Calculated properties

Task: estimate the transition-state theory on rev-vdW-DF2//r²SCAN+rVV10 (no better than guessing on published processes) result for the initial uptake of HfCl4 after the inhibitor butylphosphonic acid (100 Pa; a full layer wherever it stays) on bare Cu(111) versus methylated amorphous SiO2 (a model of SiOCH), with 2.8 Si-CH3 and 1.4 OH per nm² (precursor at 10 Pa) (remark: this method missed its lab check on sticking probabilities; first steps on ideal surfaces, not a film's selectivity; one patch of a glass that a learned potential made; the limits are for a further step that takes 1 s or no time; the slab may have a lower form; this approach missed its lab check on selectivity; uptake on Cu(111) is rough).
Answer: lower bound on the uptake rate on Cu(111) relative to that on SiOCH at 150 °C, as log10 -19.6, lower bound on the uptake rate on Cu(111) relative to that on SiOCH at 250 °C, as log10 -19.1, lower bound on the uptake rate on Cu(111) relative to that on SiOCH at 350 °C, as log10 -18.7, upper limit of log10(R_Cu(111)/R_SiOCH) for uptake at 150 °C -13.1, upper limit of log10(R_Cu(111)/R_SiOCH) for uptake at 250 °C -11.3 and upper limit of log10(R_Cu(111)/R_SiOCH) for uptake at 350 °C -10.0